Formula	Case	Functional	Remark	Principal ²⁹Si hyperfine value (smallest in size) [MHz]	Principal ²⁹Si hyperfine value (middle in size) [MHz]	Principal ²⁹Si hyperfine value (largest in size) [MHz]
4H-silicon carbide	Mg–F complex (Mg_Si–F_i), 4H polytype, charge +1, spin 1, on the quasi-cubic site of Si, about Cs symmetry, nucleus: Si with 4 C at 1.85 to 1.89 Å, 1.85 Å from the atom with the most spin, mean of 2 alike, the higher in isotropic coupling's size of 2 such	HSE06	the isotropic part lacks core polarization	14.0	14.5	14.8